Computed values

Within RPBE//r2SCAN+rVV10, the etch step *Hf + *OH + HF(g) + HF(g) → *Hf-F + HF(g) + H2O(g) (HF turning OH into H2O, with a second HF as the proton's relay) on HfO2(001) in the monoclinic phase, hydroxylated with 7.6 bridge-site OH per nm² (A = 1.06 nm² per surface cell) (remark: not checked against measurements; a better way to the gas may need less; no saddle was found; the barrier from the intact adsorbed state is unknown) is found to have an overall barrier including desorption (largest rise from any state to a later one) of 0.73 eV.
Within r2SCAN+rVV10, the etch step (*O)2Si(OH)2 + H2O(g) + H2O(g) → (*O)Si(OH)3 + *OH + H2O(g) (H2O breaking the Si-O back bond, with a second H2O as the proton's relay; once the site has reacted with 1 H2O) on α-quartz SiO2(10-10) with 7.6 vicinal silanols per nm² (1.31 nm² cell) (remark: not checked against measurements; a better way to the gas may need less) is found to have an energy required to desorb the volatile reaction product of 0.55 eV.
perovskite BaTiO3 with 1 Zn for Ti and 2 Ta for Ti in 8 formula units (lowest arrangement found, stress-free, space group Cm, pseudocubic axes a ≤ b ≤ c) was studied in r2SCAN+rVV10 (remark: not checked against measurements; the cell is polar, so this may be a frozen ferroelectric's response; includes local shifts around the defects), where its P_ionic from formal oxidation states equals 15.3 μC/cm2.
Within r2SCAN+rVV10//rev-vdW-DF2, CH3F adsorbed on the Si/Ti termination of Ti5Si3(0001) (remark: the same calculation in rev-vdW-DF2 missed its lab check; run without spin, with rev-vdW-DF2's change with spin added; the program warned about an electronic state) is found to have an adsorption energy E_ads (negative = bound) of -0.69 eV and a formation energy w.r.t. CH4(g) + HF(g) + H2(g) of 0.51 eV.
Within HSE06 hybrid DFT, an adatom of Au on free-standing monolayer TiS3 (remark: such sites, shapes and spins missed their lab check) is found to have a vertical distance of Au above the outermost atomic plane, charge 0 of 0.69 Å and a Bader (QTAIM) charge of the Au atom, q = 0 of 0.11 e.
Within r2SCAN meta-GGA, amorphous Zr41Si11N48 with one added Ti atom (atom relaxed after insertion at the largest voids, unweighted mean over sites) (remark: not checked against measurements; a learned potential made the glass; an estimate, as the glass settled further at some sites) is found to have an E_sol vs. bulk Ti of -0.39 eV.
An Al atom (bonded to C and 2 Cl, and to 3 Cu of the surface) of intact adsorbed AlMeCl2 on bare Cu(111) (coverage 1.14 per nm²) was studied in r2SCAN ΔSCF on r2SCAN+rVV10 geometries (remark: its lab check passed, but had no case like this; its calibration, in a metal, may not carry over), where its E_B(Al 2p3/2) (E_F = 0, calibrated to one experimental line) equals 73.31 eV.
Within HSE06 on r2SCAN+rVV10 geometries, (Mg, Zr) co-doped layered hexagonal GaN with 16.7% Mg and 16.7% Zr on the cation sites, layers held flat (in-plane cell vectors of the wurtzite phase's (0001) plane scaled by -2% biaxial strain, one special quasi-random Ga32Mg8Zr8N48 cell) (remark: this method missed its lab check) is found to have a calculated band gap (counting any defect levels) of 2.75 eV.
Within DFT (PBEsol), Al-doped polar orthorhombic HfO2 (Pca2₁) with Al on 12.5% of cation sites and charge-compensating vacancies on 3.12% of O sites (Hf28Al4O62 SQS (one configuration), (111) film strained biaxially by 0%, collective polarization reversal, anions crossing the cation planes, Pbcm-mediated) (remark: the same calculation in r2SCAN+rVV10 missed its lab check; a more distorted form of the stress-free polar phase is lower; real films switch at far lower fields) is found to have a theoretical intrinsic coercivity from the steepest slope of the polarization-reversal path, forward of 19.2 MV/cm and an intrinsic coercive field from the maximum slope of the switching path, backward of 17.6 MV/cm.
the product complex of the gas-phase ligand exchange SnCl2 + BBr3 → SnBrCl + BBr2Cl (singlet) was studied in ωB97X-D3(BJ), where its Sn-Cl bond length (bond that breaks during the reaction) equals 3.51 Å, its Mayer bond order (MBO) of the Sn–Cl bond cleaved during the reaction equals 0.04, its B-Br bond length (bond that breaks during the reaction) equals 2.09 Å, its Mayer bond order (MBO) of the B–Br bond cleaved during the reaction equals 0.89, its d(Sn–Br) for the bond formed by the reaction equals 2.74 Å and its tin-bromine bond order from Mayer analysis for the bond that the reaction forms equals 0.53.
The band of the rock of CH3 bonded to C (mixed with the C-C stretch of CH3 bonded to C; the 3rd highest in wavenumber of 4 such; 4 modes per cell) at the reacting site after the step N-H* + Mo(NtBu)2(NMe2)2 → N-Mo(NtBu)2(NMe2)* + HNMe2 on β-Si3N4(0001) covered with NH2 (6.0 nm⁻²) and NH (6.0 nm⁻²) (A_cell = 1.5 nm²) was studied in r2SCAN+rVV10 (remark: the product may have lower forms), where its band composition (share of the assigned motion) equals 70 %.
Within r2SCAN meta-GGA, interstitial oxygen near the 4H-SiC(11-20)/SiO2 interface (depth 7.4 Å in 4H-SiC (interface 2), coordination 1C+2Si for q = +2, 4Si for q = -2) (remark: one site in one model; shallow levels aren't counted; its depth differs with its charge) is found to have a thermodynamically stable charge state with E_F at the 4H-SiC valence band maximum of 0.00 e and a lowest-formation-energy charge state at the 4H-SiC conduction band minimum of -2 e.